Simulation summary

Rb2PtCl6 (space group Fm-3m), interstitial H by r²SCAN+rVV10 with HSE06 band edges => transition level above valence band (+1/0) 1.36 eV, transition level below conduction band (+1/0) 1.79 eV
ordered Cd$_{0.8}$Zn$_{0.2}$S (space group R3m), vacant cadmium site (Va$_{Cd}$), site 3a: 0 0 0.2 by r²SCAN with HSE06 band edges (remark: further charges may be stable) => transition level above valence band (+4/+2) 0.09 eV, transition level below conduction band (+4/+2) 2.11 eV, transition level above valence band (-1/-2) 1.21 eV, transition level below conduction band (-1/-2) 0.99 eV